{"compound": "intermetallic Mg3TiPd2", "space_group": "No. 227", "method": "r2SCAN", "Bader volume averaged over Mg sites [Å^3]": 8.0, "Bader volume averaged over Ti sites [Å^3]": 11.2, "Bader volume averaged over Pd sites [Å^3]": 36.2}
{"compound": "CsGa(SeO4)2", "space_group": "No. 147", "method": "r2SCAN", "mn* parallel to the (001) plane [m_e]": 0.55, "electron m* (∥ c) [m_e]": 0.90}
{"compound": "KAuIn3", "space_group": "I4mm", "method": "r2SCAN", "unscreened free-electron (Drude) plasma energy [eV]": 5.44, "minimum principal-axis bare plasma energy ħω_p,min [eV]": 4.86, "lowest plasmon energy [eV]": 9.62, "plasmonic FOM (−Re ε/Im ε) at 633 nm": 0.66, "solar absorptance of an opaque sample [%]": 35, "daylight transmittance of a 10 nm film [%]": 32}
{"compound": "ScMg5Pd6", "space_group": "P2/m", "method": "r2SCAN", "ε″ (interband, 3 eV)": 8.4, "ε″ (interband, 5 eV)": 5.1}